DFT results

| Compound | Symmetry | Method | Bulk modulus [GPa] | expt. |
|---|---|---|---|---|
| Pt | Fm-3m, #225 | PBEsol | 284 | bulk modulus = 278.3 GPa (298 K, isothermal) |